1. Bi₄Co₃IrTi₄ in P4̄3m, #215: evGW0@r2SCAN computed band gap 1.13 eV
2. CuInPtSc in F4̄3m, #216: AM05 density of states within about 0.2 eV of the Fermi level 0.527 states/eV per atom, mean Fermi velocity 5.574 10⁵ m/s
3. LiN₃ (lithium azide) in R3̄m, #166, strained +1.12% in shear between [0001] and [11̄00]: LDA energy relative to the unstrained cell -0.115 meV/atom, shear stress -0.321 GPa
4. Cu₄LaMg₂Sm in P6̄m2, #187: MACE-MPA-0 (machine-learned potential) volume 20.5 Å³/atom
5. Al₆CuNi₂Pt₃ in Cmmm, #65, -2.25% biaxial strain parallel to (001): r2SCAN lattice constant a 5.655 Å, lattice constant b 17.08 Å, lattice constant c 3.302 Å, density 9.665 g/cm³, mean distance to the nearest neighbour 2.582 Å, shortest distance from Ni to its first shell of neighbours 2.561 Å
6. Ba4Pt in Pm-3m, +0.75% biaxial strain in the (001) plane: HSE06 volume 53.3 Å³/atom
7. AlFeSi in I4mm, #107: LDA energy of formation -0.45 eV/atom
8. CuC2N3 in Cmcm, +3.6% shear strain between [001] and [100]: rev-vdW-DF2 onset of strong absorption (10 per μm) 2.615 eV, reflectance at 589 nm 19.26 %, refractive index at 589 nm 2.564, extinction coefficient at 589 nm 0.000, refractive index at 193 nm 1.506, extinction coefficient at 193 nm 1.277
9. Na2AgAsS4 in I-4: HSE06 lattice constant a 7.109 Å, lattice constant c 7.431 Å, density 3.157 g/cm³, mean distance to the nearest neighbour 2.409 Å
10. B₇NP₆ in I4̄m2, #119, +1.5% biaxial strain parallel to (001): SevenNet-0 (machine-learned potential) energy relative to the unstrained cell 3.026 meV/atom, mean in-plane stress, positive in tension 2.985 GPa
11. GeH₄ (monogermane) in C2/c, #15: rev-vdW-DF2 computed smallest direct gap 1.603 eV
12. CdHgSTe in R3m, #160, -2% biaxial strain parallel to (0001): SG4 lowest optical phonon at the zone centre (negative if imaginary) 21.77 cm⁻¹